Simulation summary

r2SCAN ΔSCF on r2SCAN+rVV10 geometries run on bare Rh(111), surface Rh atom (bonded to 9 Rh, and to C of the adsorbate; 0.1 Å above the adsorbate-free surface's top heavy atom) beside the adsorbed product of the step OMe* → O* + CH3* (earlier: OMe is adsorbed alone), coverage 1.01 per nm² (remark: the product may have lower forms) finished: E_B(Rh 3d5/2) (E_F = 0, calibrated to one experimental line) = 307.11 eV, XPS chemical shift of Rh 3d5/2 from the substrate component = -0.11 eV, Rh 3d5/2 XPS shift due to initial-state effects, measured from the substrate's own peak = -0.25 eV, final-state term of ΔE_B(Rh 3d5/2) relative to the substrate peak = 0.14 eV